{"compound": "amorphous SiO2 with 4.1 OH per nm²", "system": "reaction O-H* + Hf(NMe2)4 → O-Hf(NMe2)3* + HNMe2 (Hf(NMe2)4 = tetrakis(dimethylamido)hafnium) at a full inhibitor layer of butylphosphonic acid (bound by BuPO3H2 + OH* → PC4H10O3* + H2O; 3.4 per nm²), less one molecule per cell,, 1.45 nm² cell, gas at 10 Pa", "method": "transition-state theory on HSE06-D3(BJ)//r²SCAN+rVV10", "remark": "not checked against measurements; a higher saddle may lie on the way; an unconfirmed saddle; one patch of a glass that a learned potential made; the separated products may be too high; the slab has a lower form; with estimated vibrations", "lg(r_net / s⁻¹) per site, competing pathways excluded, T = 150 °C": 3.9, "lg(r_net / s⁻¹) per site, competing pathways excluded, T = 250 °C": 2.4, "lg(r_net / s⁻¹) per site, competing pathways excluded, T = 350 °C": 1.2}